Formula  Space group  Case  Functional  Result
CoNiAgCu  No. 25  palladium substituting for silver (Pd<sub>Ag</sub>), 1/8 substitution  r2SCAN  DOS near E<sub>F</sub> (about ±0.4 eV) 0.682 states/eV per atom; DOS spin polarization near E<sub>F</sub> -55.67 %; net spin magnetic moment per cell 19.97 μ_B; max. atomic spin moment m<sub>s</sub> 2.067 μ_B
Ca<sub>2</sub>MgAl<sub>3</sub>  No. 166  -  r2SCAN  DOS near E<sub>F</sub> (about ±0.4 eV) 0.496 states/eV per atom
Zr<sub>2</sub>PtSi<sub>2</sub>  No. 127  -  PBEsol  DOS near E<sub>F</sub> (about ±0.4 eV) 0.446 states/eV per atom
Pd7Ag  Fm-3m  -  r2SCAN  DOS near E<sub>F</sub> (about ±0.4 eV) 1.319 states/eV per atom
Hf<sub>2</sub>ZrN  No. 65  oxygen substituting for nitrogen (O<sub>N</sub>), 1/9 substitution  r2SCAN+SOC  DOS near E<sub>F</sub> (about ±0.4 eV) 0.476 states/eV per atom
Nb<sub>2</sub>AlW<sub>12</sub>  No. 87  -  r2SCAN+SOC  DOS near E<sub>F</sub> (about ±0.4 eV) 0.512 states/eV per atom; ΔE<sub>mix</sub> vs. I4/m AlW<sub>4</sub> and I4/m NbW<sub>4</sub> 23.04 meV/atom
SnZnGe2O6  R3  neutral F interstitial, 40-atom cell  r2SCAN  DOS near E<sub>F</sub> (about ±0.4 eV) 0.042 states/eV per atom
TiSnTaSe<sub>6</sub>  No. 156  lead substituting for tin (Pb<sub>Sn</sub>), 1/4 substitution  r2SCAN  DOS near E<sub>F</sub> (about ±0.4 eV) 0.339 states/eV per atom
Zr<sub>3</sub>AlO  No. 63  neutral hydrogen interstitial (H<sub>i</sub>), 30-atom supercell  r2SCAN  DOS near E<sub>F</sub> (about ±0.4 eV) 0.523 states/eV per atom
ScMnCo<sub>2</sub>C  No. 10  neutral cobalt vacancy (V<sub>Co</sub>), 30-atom supercell  PBEsol  DOS near E<sub>F</sub> (about ±0.4 eV) 0.805 states/eV per atom; DOS spin polarization near E<sub>F</sub> -37.86 %; net spin magnetic moment per cell 11.26 μ_B; max. atomic spin moment m<sub>s</sub> 1.315 μ_B
Ti<sub>3</sub>S<sub>5</sub>Te  No. 156  -  r2SCAN  DOS near E<sub>F</sub> (about ±0.4 eV) 0.350 states/eV per atom
Mg<sub>7</sub>AlPt<sub>4</sub>  No. 12  dopants close together  PBEsol  DOS near E<sub>F</sub> (about ±0.4 eV) 0.329 states/eV per atom